Calculated properties

| Compound | Symmetry | Functional | Result |
|---|---|---|---|
| Cs3Ir2O6 | R-3 | r2SCAN | effective density of valence states at 300 K 7.7e+20 per cm³; distance to the next valence band of its spin 0.00 eV; distance to the valence top of the other spin 0.00 eV |
| VP3O9 | P212121 | r2SCAN+U | effective density of valence states at 300 K 8.4e+20 per cm³; distance to the next valence band of its spin 0.00 eV; distance to the valence top of the other spin 1.97 eV |
| K3HgF7 | Cm | r2SCAN | effective density of valence states at 300 K 4e+20 per cm³; distance to the next valence band of its spin 0.23 eV; distance to the valence top of the other spin 0.28 eV |
| KLiPuS3 | Cmcm | r2SCAN | effective density of valence states at 300 K 1.3e+20 per cm³; distance to the next valence band of its spin 0.00 eV; distance to the valence top of the other spin 0.67 eV |
| CuSb2F12 | P-1 | r2SCAN+rVV10 | effective density of valence states at 300 K 1.4e+21 per cm³; distance to the next valence band of its spin 0.81 eV |
| Na2CaWF8 | Pmmm | r2SCAN+U | effective density of valence states at 300 K 2.5e+20 per cm³; distance to the next valence band of its spin 0.25 eV; distance to the valence top of the other spin 1.40 eV |
| Ca3CoAl4O10 | Pca2_1 | r2SCAN+U | effective density of valence states at 300 K 4.3e+20 per cm³; distance to the next valence band of its spin 0.00 eV; distance to the valence top of the other spin 0.51 eV |
| La4Mn3TiO12 | P-1 | r2SCAN+U | effective density of valence states at 300 K 5.3e+19 per cm³; distance to the next valence band of its spin 0.09 eV; distance to the valence top of the other spin 2.12 eV |